First-principles data

formula; system; theory; remark; nuclear quadrupole interaction constant C_Q(¹¹⁵In) [MHz]
a-InGaO (In:Ga = 3:1); "In atom (bonded to 5 O; 3.03 Å from the defect) at interstitial H (charge +1; as a hydroxyl; nearest metals In at 2.7 Å, In at 2.8 Å, In at 2.8 Å, In at 3.0 Å and In at 3.0 Å)"; LAK on r2SCAN geometries; "such values missed their lab check, which had only other elements; a learned potential made the glass; includes a lasting rearrangement of the glass"; 122
amorphous mixed oxide of indium, gallium and zinc in the atomic proportions 4:2:3; "In atom (bonded to 5 O; 2.81 Å from the defect) at interstitial H (charge +1; as a hydroxyl; nearest metals Zn at 2.4 Å, In at 2.4 Å, In at 2.7 Å, In at 2.8 Å and In at 3.0 Å)"; HSE06 on r2SCAN geometries; "such values missed their lab check, which had only other elements; a learned potential made the glass"; -265